Simulation summary

Compound	System	Functional	Nearest Ir neighbour distance from the Zn solute [Å]	net atomic charge of the Zn solute (Bader) [e]	Voronoi polyhedral volume of the Zn solute atom [Å³]
Zn solute at the Σ3 (112)[1-10] STGB in fcc Ir	solute at its minimum-energy site, area per solute 0.72 nm²	r2SCAN meta-GGA	2.68	0.69	14.3